Simulation summary

According to r2SCAN+rVV10, In2LiGeBr5 [No. 36] has an average volume per atom of 29.4 Å^3/atom.
At the r2SCAN level, La2PdSi [Amm2] shows an average volume per atom of 26.3 Å^3/atom.
According to r2SCAN, scandium copper phosphide (ScCu4P2) [No. 166] has an average volume per atom of 13.4 Å^3/atom.
According to r2SCAN, barium tin germanide (Ba6SnGe2) [No. 71] has an average volume per atom of 42.2 Å^3/atom.
At the r2SCAN+rVV10 level, C22H28MgN2O10 [P-1] shows an average volume per atom of 9.2 Å^3/atom.
According to r2SCAN+rVV10, C8H24InPSi2 [No. 2] has an average volume per atom of 9.8 Å^3/atom.
At the r2SCAN+U level, calcium magnesium neptunium oxide (Ca2MgNpO6) [No. 14] shows an average volume per atom of 12.7 Å^3/atom.
At the r2SCAN level, Nb4MnRu3 [P4/mmm] shows an average volume per atom of 15.4 Å^3/atom.
According to r2SCAN, intermetallic ScPd5Zn4 [No. 123] has an average volume per atom of 14.7 Å^3/atom.
At the r2SCAN+rVV10 level, bismuth diselenide (BiSe2) [No. 12] shows an average volume per atom of 28.6 Å^3/atom.
According to r2SCAN, intermetallic BaRuSn4 [No. 140] has an average volume per atom of 28.6 Å^3/atom.
At the r2SCAN level, intermetallic NiIr [No. 62] shows an average volume per atom of 12.4 Å^3/atom.
At the r2SCAN+rVV10 level, PtSnTe4 [P2/m] shows an average volume per atom of 28.3 Å^3/atom.
According to r2SCAN, La2GeSi [Amm2] has an average volume per atom of 26.4 Å^3/atom.
At the r2SCAN+rVV10 level, cesium uranium tin telluride (Cs2U2SnTe6) [No. 12] shows an average volume per atom of 42.8 Å^3/atom.
According to r2SCAN+rVV10, ordered FeTe0.5Se0.5 [No. 99] has an average volume per atom of 22.8 Å^3/atom.
According to r2SCAN, intermetallic YFePd6 [No. 123] has an average volume per atom of 15.8 Å^3/atom.
According to r2SCAN, mercury zinc oxide (HgZn2O3) [No. 43] has an average volume per atom of 13.4 Å^3/atom.
At the r2SCAN+rVV10 level, C16H14N2O [No. 2] shows an average volume per atom of 9.1 Å^3/atom.
At the r2SCAN+rVV10 level, AuAgC4S4O12F12 [No. 15] shows an average volume per atom of 12.9 Å^3/atom.
At the r2SCAN level, rhodium boride (Rh3B) [No. 44] shows an average volume per atom of 12.2 Å^3/atom.
According to r2SCAN+U, Cr9P8O32 [No. 2] has an average volume per atom of 12.1 Å^3/atom.
At the r2SCAN level, manganese nickel silicide (MnNiSi2) [No. 8] shows an average volume per atom of 11.1 Å^3/atom.
According to r2SCAN+U+rVV10, KCuVBr5 [C2/c] has an average volume per atom of 27.7 Å^3/atom.